Within r2SCAN+rVV10, a (010)-oriented surface of CuAg3Si2Te6 (P1) is found to have a γ_surf of 0.41 J/m2.

The (10-13) surface of SiBCP (P3m1) was studied in r2SCAN meta-GGA (remark: may be polar), where its γ_surf equals 2.64 J/m2.

A (131)-oriented surface of Ni2CoSi6 (Cmcm) (spin-paired calculation) was studied in GGA-PBEsol, where its γ_surf equals 1.42 J/m2.

The (321) surface of Ba4PtP2 (I-42d) was studied in r2SCAN+rVV10, where its γ_surf equals 0.71 J/m2.